Computed values

| formula | case | functional | remark | zinc-67 quadrupolar coupling C_Q [MHz] |
|---|---|---|---|---|
| amorphous InGaZnO4 cooled from the melt at 270 K/ps | Zn atom (bonded to 4 O at 1.90 to 2.11 Å) (the higher in coupling of 2 such), defect-free, quenched sample 2 | HSE06 on r2SCAN geometries | such values missed their lab check; a learned potential made the glass | 39.8 |